Computed values

formula	system	theory	remark	result
Ga vacancy-H complex in the near-interface region of Si₃N₄ on polar faces of Al₀.₂₅Ga₀.₇₅N	in Al₀.₂₅Ga₀.₇₅N, 3.2 Å from the metal-polar Al₀.₂₅Ga₀.₇₅N(0001)/Si₃N₄ interface (no. 1)	TASK	one site in one model; the defect moves or rebonds away from this site; includes a wider rearrangement of the stack; the same calculation in HSE06 missed its lab check	+4/0 trap level above the Al₀.₂₅Ga₀.₇₅N valence band edge 0.00 eV
near-interface V_Ga for SiO₂ on polar-face Al₀.₂₅Ga₀.₇₅N	IF 1, metal-face (0001) Al₀.₂₅Ga₀.₇₅N against SiO₂, depth 5.8 Å in Al₀.₂₅Ga₀.₇₅N, NN: 4 N	HSE06	one site in one model; a metastable level; the defect moves or rebonds away from this site; an unsure charge correction; a broken-symmetry spin state; this method missed its lab check	+3/0 trap level above the Al₀.₂₅Ga₀.₇₅N valence band edge 0.98 eV
N on O's site near the interface of Al2O3 on Al0.25Ga0.75N(0001)	4.7 Å into the amorphous Al2O3 from interface 1, the Ga face, (0001), of Al0.25Ga0.75N against Al2O3, at a site bonded to 3 Al	HISS	one site in one model; includes a wider rearrangement of the stack; the same calculation in HSE06 missed its lab check	+2/0 trap level above the Al₀.₂₅Ga₀.₇₅N valence band edge 1.44 eV